Simulation summary

r²SCAN+U gives CeVO3 (space group P21/c) a C11 of 339 GPa, a C12 of 124 GPa, a C13 of 110 GPa, a C22 of 290 GPa, a C23 of 144 GPa and a C33 of 253 GPa.